Task: estimate the DFT-PBEsol result for the band of the Mo-O stretch of OH bonded to Mo (mixed with the torsion of OH bonded to Mo; 2 modes per cell) at the reacting site after the step O-MoOCl3* + H2O → O-MoOCl2(OH)* + HCl (earlier: MoOCl4 binds at O-H and loses Cl as HCl) on α-cristobalite SiO₂(101) surface with 4.9 single silanol groups per nm² (1.6 nm² supercell) (remark: not checked against measurements; the product may have lower forms; less sure, as it couples to atoms that were held; rough, from few k-points).
Answer: per-cell infrared absorption intensity summed over x and y in the surface plane 390 km/mol